{"compound": "BiInS2", "space_group": "C2/m", "method": "EV93", "density of states N(E) averaged over approximately E_F ± 0.2 eV [states/eV per atom]": 0.146}
{"compound": "Cd5SSeTe3", "space_group": "R3m", "method": "r2SCAN", "lattice constant a [Å]": 4.483, "c lattice constant [Å]": 54.96, "volumetric mass density [g cm⁻³]": 5.500, "⟨d_NN⟩ [Å]": 2.696, "separation of the closest pair of atoms [Å]": 2.546}
{"compound": "CsK2Cl3", "space_group": "Immm", "system": "(010) surface, 9.8 Å film", "method": "PBEsol", "calculated min. direct gap [eV]": 4.871}
{"compound": "La2Ir4CuGa3", "space_group": "P-4m2", "system": "neutral La-on-Ga antisite (4-fold site), 30-atom cell, from the pure elements", "method": "PBEsol", "E_f [eV]": 0.69}
{"compound": "Bi2Sr6Zn", "space_group": "P-62m", "system": "(10-10)-oriented surface, film thickness 15.3 Å", "method": "r2SCAN", "density of states N(E) averaged over approximately E_F ± 0.2 eV [states/eV per atom]": 0.538}
{"compound": "PdScY", "space_group": "P-62m", "system": "(10-10)-oriented surface, film thickness 18.3 Å", "method": "r2SCAN", "surface energy per unit area [J/m^2]": 1.26}
{"compound": "Ir2SnU2", "space_group": "P4/mbm", "system": "neutral point defect Ir_Sn, periodic cell with 30 atoms", "method": "LDA+SOC", "density of states N(E) averaged over approximately E_F ± 0.4 eV [states/eV per atom]": 1.966, "net spin magnetization integrated over the cell [Bohr magnetons]": 4.056, "largest local spin magnetic moment μ_spin [Bohr magnetons]": 0.366, "largest single-atom μ_orb (magnitude) [Bohr magnetons]": 0.704}
{"compound": "Cu2Pt3Ti", "space_group": "P2/m", "method": "r2SCAN", "mean atomic volume [Å^3/atom]": 14.0}